DFT results

According to r²SCAN+rVV10, (1-ethyl-1,4-cyclohexadiene)(ethylbenzene)ruthenium adsorbed on a full inhibitor layer of acetic acid (bound by AcOH → C2H3O2* + ½ H2; 5.6 per nm²) on TiN(100) (clean surface) (1.78 nm² cell) (remark: not checked against measurements; its electronic state is in doubt) has an adsorption energy for molecular (undissociated) adsorption, negative if favorable of -0.63 eV. At the optB88-vdW//r²SCAN+rVV10 level, MoCl5 adsorbed on a full inhibitor layer of aniline (bound by aniline + OH* → C6H6N* + H2O; 2.7 per nm²), less one molecule per cell, on model native oxide of Mo: a-MoO<sub>3</sub>, 4.1 OH nm⁻² (1.46 nm² cell) (remark: not checked against measurements; one patch of a glass that a learned potential made) shows an adsorption energy for molecular (undissociated) adsorption, negative if favorable of -1.90 eV. According to RPBE//r²SCAN+rVV10, butylamine adsorbed on bare W(110) (1.13 nm² cell) (remark: not checked against measurements) has an adsorption energy for molecular (undissociated) adsorption, negative if favorable of -0.47 eV. At the HSE06-D3(BJ)//r²SCAN+rVV10 level, tricarbonyl(cycloheptatriene)molybdenum adsorbed on a full inhibitor layer of (dimethylamino)trimethylsilane (bound by SiMe3(NMe2) + H* → SiC3H9* + C2H7N; 2.8 per nm²), less one molecule per cell, on a-SiO<sub>2</sub> with an OH site density of 4.1 sites/nm² (1.45 nm² cell) (remark: not checked against measurements; one patch of a glass that a learned potential made; the slab has a lower form) shows an adsorption energy for molecular (undissociated) adsorption, negative if favorable of -0.83 eV. At the optB88-vdW//r²SCAN+rVV10 level, tetrakis(dimethylamido)molybdenum adsorbed on a full inhibitor layer of aniline (bound by aniline + OH* → C6H6N* + H2O; 4.5 per nm²) on a-Al<sub>2</sub>O<sub>3</sub> with an OH site density of 7.2 sites/nm² (1.11 nm² cell) (remark: not checked against measurements; one patch of a glass that a learned potential made; the slab has a lower form) shows an adsorption energy for molecular (undissociated) adsorption, negative if favorable of -0.87 eV. At the rev-vdW-DF2//r²SCAN+rVV10 level, tricarbonyl(1,3-cyclohexadiene)ruthenium adsorbed on a full inhibitor layer of butylphosphonic acid (bound by BuPO3H2 → PC4H10O3* + ½ H2; 5.7 per nm²) on Ru (0001), bare (1.57 nm² cell) (remark: not checked against measurements; the reference layer relaxed to a lower form) shows an adsorption energy for molecular (undissociated) adsorption, negative if favorable of -0.41 eV. At the ωB97M-V//r²SCAN+rVV10 level, hexamethyldisilazane adsorbed on amorphous Si<sub>3</sub>N<sub>4</sub> with surface densities of 4.3 NH<sub>2</sub> and 4.3 NH per nm² (1.16 nm² cell) (remark: not checked against measurements; one patch of a glass that a learned potential made; the slab has a lower form) shows an adsorption energy for molecular (undissociated) adsorption, negative if favorable of -0.90 eV. According to HSE06-D3(BJ)//r²SCAN+rVV10, MoCl5 adsorbed on a full inhibitor layer of acetic acid (bound by AcOH + OH* → C2H3O2* + H2O; 6.7 per nm²), less one molecule per cell, on a-HfO<sub>2</sub> with an OH site density of 6.7 sites/nm² (1.19 nm² cell) (remark: not checked against measurements; includes a rearrangement of the surface; one patch of a glass that a learned potential made) has an adsorption energy for molecular (undissociated) adsorption, negative if favorable of -1.51 eV. At the r²SCAN+rVV10 level, tetrakis(tert-butoxo)hafnium adsorbed on a full inhibitor layer of acetylacetone (enol) (bound by Hacac → C5H7O2* + ½ H2; 2.7 per nm²) on bare Cu(111) (1.48 nm² cell) (remark: not checked against measurements; the inhibitors move aside, over an unknown barrier) shows an adsorption energy for molecular (undissociated) adsorption, negative if favorable of -0.76 eV. At the optB88-vdW//r²SCAN+rVV10 level, trimethylgallium adsorbed on a full inhibitor layer of (dimethylamino)trimethylsilane (bound by SiMe3(NMe2) → SiC5H14N* + ½ H2; 2.0 per nm²) on Mo (110), bare (1.54 nm² cell) (remark: not checked against measurements; it binds more strongly between the inhibitors) shows an adsorption energy for molecular (undissociated) adsorption, negative if favorable of -0.52 eV.